Computed values

[PBEsol on HSE06 geometries] diamond cubic elemental silicon (space group Fd-3m), hydrogen–silver complex (H_i–Ag_Si), charge -1, spin 1/2, about Cs symmetry, nucleus: Si with 4 Si at 2.35 to 2.36 Å, 3.8 Å from the atom with the most spin, mean of 2 alike, the higher in axial coupling's size of 2 such (remark: not fully relaxed; the isotropic part lacks core polarization): ²⁹Si a_iso = -10.8 MHz, anisotropic ²⁹Si hyperfine constant b (A∥ = a + 2b) = -2.16 MHz